Q: What does r²SCAN give for triclinic Sr6Nb2O11 in P1?
A: The effective electron mass at 32° to the c direction is 1.7 mₑ, the effective mass of electrons at an angle of 28° to the crystallographic b axis is 2.1 mₑ and the electron eff. mass (25° off the (100) normal) is 2.5 mₑ.